DFT results

Compound & Space group & System & Functional & Remark & Result \\
\hline
Mg3RhFeO6 & C2/c & - & PBE+U & - & largest spin moment on one atom 4.140 μB \\
TiSiC2 & R3m & - & AM05 & doubtful & electron effective mass 0.78 m_e \\
ZnInAlS$_4$ & I-4, No. 82 & on the lattice of ZnGaAlS4 & HSE06@PBE & - & calculated smallest direct gap 3.451 eV \\
MnVO$_4$ & Cmcm, No. 63 & -3% uniaxial strain along [100] & LDA & - & longest distance from Mn to its first shell of neighbours 1.900 Å; mean transverse strain 1.354 % \\